At the HSE level, a Mg atom occupying a Si lattice site next to a C atom occupying an O lattice site in low quartz (O2Si) (lowest-energy configuration for each charge state) (remark: depends on the cell's size; the spin is unsure; the supercell may bias an open shell's anisotropy; not checked against measurements) shows a thermodynamic transition level ε(+1/0) relative to the valence band maximum at a hydrostatic volumetric strain of -1.5% of 4.334 eV, a thermodynamic transition level ε(+1/0) relative to the valence band maximum at a hydrostatic volumetric strain of +1.5% of 4.135 eV, an ε(+1/0) − E_VBM at -2% biaxial (001) strain of 4.301 eV, a CTL (+1/0) from the valence band edge at -1% strain, [100] uniaxial loading, most favourable orientation of 4.250 eV and a CTL (+1/0) from the valence band edge at +1% strain, [100] uniaxial loading, most favourable orientation of 4.150 eV. At the HSE level, a Si atom occupying an Al lattice site next to a Si atom occupying an Al lattice site in theta-Al2O3 (space group C2/m) (lowest-energy configuration for each charge state) (remark: its two charges lie on unlike sites or axes; not checked against measurements) shows a thermodynamic transition level ε(0/-2) relative to the valence band maximum at a hydrostatic volumetric strain of -1.5% of 6.442 eV, a thermodynamic transition level ε(0/-2) relative to the valence band maximum at a hydrostatic volumetric strain of +1.5% of 6.112 eV, an ε(0/-2) − E_VBM at -2% biaxial (001) strain of 6.547 eV, an ε(0/-2) − E_VBM at +2% biaxial (001) strain of 6.019 eV, a defect level E(0/-2) − E_v, uniaxially stressed along [100] to -1% strain of 6.271 eV and a defect level E(0/-2) − E_v, uniaxially stressed along [100] to +1% strain of 6.283 eV. According to HSE, a F atom occupying an O lattice site next to a B atom occupying a Be lattice site in bromellite (BeO) (lowest-energy configuration for each charge state) (remark: not checked against measurements) has a thermodynamic transition level ε(+1/0) relative to the valence band maximum at a hydrostatic volumetric strain of -1.5% of 6.222 eV, a thermodynamic transition level ε(+1/0) relative to the valence band maximum at a hydrostatic volumetric strain of +1.5% of 6.126 eV, an ε(+1/0) − E_VBM at -2% biaxial (001) strain of 6.213 eV, an ε(+1/0) − E_VBM at +2% biaxial (001) strain of 6.014 eV, a CTL (+1/0) from the valence band edge at -1% strain, [100] uniaxial loading, most favourable orientation of 6.156 eV and a CTL (+1/0) from the valence band edge at +1% strain, [100] uniaxial loading, most favourable orientation of 6.094 eV. At the HSE level, a Sn atom occupying a Hf lattice site next to a Nb atom occupying a Hf lattice site in monoclinic HfO2 (lowest-energy configuration for each charge state) (remark: the supercell may bias an open shell's anisotropy; its two charges lie on unlike sites or axes; not checked against measurements) shows a thermodynamic transition level ε(+1/0) relative to the valence band maximum at a hydrostatic volumetric strain of -1.5% of 3.818 eV, a thermodynamic transition level ε(+1/0) relative to the valence band maximum at a hydrostatic volumetric strain of +1.5% of 3.761 eV, an ε(+1/0) − E_VBM at -2% biaxial (001) strain of 3.979 eV, an ε(+1/0) − E_VBM at +2% biaxial (001) strain of 3.650 eV, a defect level E(+1/0) − E_v, uniaxially stressed along [100] to -1% strain of 3.827 eV and a defect level E(+1/0) − E_v, uniaxially stressed along [100] to +1% strain of 3.728 eV. According to HSE, a Sc atom occupying a Si lattice site next to a C-on-Si antisite in 4H-CSi (space group P6_3mc) (lowest-energy configuration for each charge state) (remark: its two charges lie on unlike sites or axes; not checked against measurements) has a thermodynamic transition level ε(0/-1) relative to the valence band maximum at a hydrostatic volumetric strain of -1.5% of 1.036 eV, a thermodynamic transition level ε(0/-1) relative to the valence band maximum at a hydrostatic volumetric strain of +1.5% of 1.242 eV, an ε(0/-1) − E_VBM at -2% biaxial (001) strain of 0.758 eV, an ε(0/-1) − E_VBM at +2% biaxial (001) strain of 1.385 eV, a CTL (0/-1) from the valence band edge at -1% strain, [100] uniaxial loading, most favourable orientation of 1.085 eV and a CTL (0/-1) from the valence band edge at +1% strain, [100] uniaxial loading, most favourable orientation of 1.187 eV. At the HSE level, Be on Al's site next to interstitial H in wurtzite AlN (space group P63mc) (in its lowest form at each charge) (remark: the pair may not be bound; not checked against measurements) shows a thermodynamic transition level ε(0/-2) relative to the valence band maximum at a hydrostatic volumetric strain of -1.5% of 4.422 eV, a thermodynamic transition level ε(0/-2) relative to the valence band maximum at a hydrostatic volumetric strain of +1.5% of 4.408 eV, an ε(0/-2) − E_VBM at -2% biaxial (001) strain of 4.657 eV, an ε(0/-2) − E_VBM at +2% biaxial (001) strain of 4.147 eV, a CTL (0/-2) from the valence band edge at -1% strain, [100] uniaxial loading, most favourable orientation of 4.464 eV and a CTL (0/-2) from the valence band edge at +1% strain, [100] uniaxial loading, most favourable orientation of 4.366 eV. According to HSE, a N atom occupying an O lattice site next to a Cu atom occupying a Zn lattice site in wurtzite OZn (lowest-energy configuration for each charge state) (remark: not checked against measurements) has a thermodynamic transition level ε(+2/0) relative to the valence band maximum at a hydrostatic volumetric strain of -1.5% of 0.704 eV, a thermodynamic transition level ε(+2/0) relative to the valence band maximum at a hydrostatic volumetric strain of +1.5% of 0.952 eV, an ε(+2/0) − E_VBM at -2% biaxial (001) strain of 0.555 eV, an ε(+2/0) − E_VBM at +2% biaxial (001) strain of 1.128 eV, a CTL (+2/0) from the valence band edge at -1% strain, [100] uniaxial loading, most favourable orientation of 0.765 eV and a CTL (+2/0) from the valence band edge at +1% strain, [100] uniaxial loading, most favourable orientation of 0.845 eV. At the HSE level, a S substitutional next to an Au substitutional in diamond cubic Si (space group Fd-3m) (lowest-energy configuration for each charge state) shows a thermodynamic transition level ε(0/-1) relative to the valence band maximum at a hydrostatic volumetric strain of -1.5% of 0.978 eV, a thermodynamic transition level ε(0/-1) relative to the valence band maximum at a hydrostatic volumetric strain of +1.5% of 0.994 eV, a CTL (0/-1) from the valence band edge at -1% strain, [110] uniaxial loading, most favourable orientation of 0.966 eV and a CTL (0/-1) from the valence band edge at +1% strain, [110] uniaxial loading, most favourable orientation of 0.986 eV. According to HSE, a Tc atom occupying an In lattice site in cubic InP (space group F-43m) (lowest-energy configuration for each charge state) has a thermodynamic transition level ε(+1/0) relative to the valence band maximum at a hydrostatic volumetric strain of -1.5% of 0.369 eV, a thermodynamic transition level ε(+1/0) relative to the valence band maximum at a hydrostatic volumetric strain of +1.5% of 0.409 eV, an ε(+1/0) − E_VBM at -2% biaxial (001) strain of 0.296 eV, an ε(+1/0) − E_VBM at +2% biaxial (001) strain of 0.292 eV, a defect level E(+1/0) − E_v, uniaxially stressed along [110] to -1% strain of 0.332 eV and a defect level E(+1/0) − E_v, uniaxially stressed along [110] to +1% strain of 0.363 eV. According to HSE, a S atom occupying an O lattice site next to a Be atom occupying a Ga lattice site in beta-Ga2O3 (space group C2/m) (lowest-energy configuration for each charge state) (remark: not checked against measurements) has a thermodynamic transition level ε(+1/-1) relative to the valence band maximum at a hydrostatic volumetric strain of -1.5% of 2.103 eV, a thermodynamic transition level ε(+1/-1) relative to the valence band maximum at a hydrostatic volumetric strain of +1.5% of 2.084 eV, an ε(+1/-1) − E_VBM at -2% biaxial (001) strain of 2.110 eV, an ε(+1/-1) − E_VBM at +2% biaxial (001) strain of 1.973 eV, a defect level E(+1/-1) − E_v, uniaxially stressed along [100] to -1% strain of 2.111 eV and a defect level E(+1/-1) − E_v, uniaxially stressed along [100] to +1% strain of 2.070 eV. At the HSE level, an Ir atom occupying a Sn lattice site in rutile O2Sn (lowest-energy configuration for each charge state) (remark: the supercell may bias an open shell's anisotropy; not checked against measurements) shows a thermodynamic transition level ε(+2/+1) relative to the valence band maximum at a hydrostatic volumetric strain of -1.5% of 0.268 eV, a thermodynamic transition level ε(+2/+1) relative to the valence band maximum at a hydrostatic volumetric strain of +1.5% of 0.288 eV, an ε(+2/+1) − E_VBM at -2% biaxial (001) strain of 0.318 eV, an ε(+2/+1) − E_VBM at +2% biaxial (001) strain of 0.272 eV, a defect level E(+2/+1) − E_v, uniaxially stressed along [100] to -1% strain of 0.282 eV and a defect level E(+2/+1) − E_v, uniaxially stressed along [100] to +1% strain of 0.277 eV. At the HSE level, a native O interstitial next to a Nb atom occupying a Zr lattice site in m-O2Zr (lowest-energy configuration for each charge state) (remark: the supercell may bias an open shell's anisotropy; not checked against measurements) shows a thermodynamic transition level ε(-1/-2) relative to the valence band maximum at a hydrostatic volumetric strain of -1.5% of 4.311 eV, a thermodynamic transition level ε(-1/-2) relative to the valence band maximum at a hydrostatic volumetric strain of +1.5% of 4.216 eV, an ε(-1/-2) − E_VBM at -2% biaxial (001) strain of 4.425 eV, an ε(-1/-2) − E_VBM at +2% biaxial (001) strain of 4.156 eV, a defect level E(-1/-2) − E_v, uniaxially stressed along [100] to -1% strain of 4.297 eV and a defect level E(-1/-2) − E_v, uniaxially stressed along [100] to +1% strain of 4.212 eV. At the HSE level, a P atom occupying a Si lattice site next to a C atom occupying a N lattice site in sinoite (N2OSi2) (lowest-energy configuration for each charge state) (remark: the supercell may bias an open shell's anisotropy; its two charges lie on unlike sites or axes; not checked against measurements) shows a thermodynamic transition level ε(+1/0) relative to the valence band maximum at a hydrostatic volumetric strain of -1.5% of 1.423 eV, a thermodynamic transition level ε(+1/0) relative to the valence band maximum at a hydrostatic volumetric strain of +1.5% of 1.390 eV, an ε(+1/0) − E_VBM at -2% biaxial (001) strain of 1.499 eV, an ε(+1/0) − E_VBM at +2% biaxial (001) strain of 1.388 eV, a defect level E(+1/0) − E_v, uniaxially stressed along [100] to -1% strain of 1.427 eV and a defect level E(+1/0) − E_v, uniaxially stressed along [100] to +1% strain of 1.377 eV. According to HSE, a vacant B site next to a Si atom occupying an As lattice site in zinc blende AsB (lowest-energy configuration for each charge state) (remark: not checked against measurements) has a thermodynamic transition level ε(0/-1) relative to the valence band maximum at a hydrostatic volumetric strain of -1.5% of 0.628 eV, a thermodynamic transition level ε(0/-1) relative to the valence band maximum at a hydrostatic volumetric strain of +1.5% of 0.672 eV, a (0/-1) transition level above the valence band maximum under -2% biaxial (001) in-plane strain, for the lowest-energy orientation of 0.287 eV, a (0/-1) transition level above the valence band maximum under +2% biaxial (001) in-plane strain, for the lowest-energy orientation of 0.410 eV, a CTL (0/-1) from the valence band edge at -1% strain, [110] uniaxial loading, most favourable orientation of 0.518 eV and a CTL (0/-1) from the valence band edge at +1% strain, [110] uniaxial loading, most favourable orientation of 0.554 eV.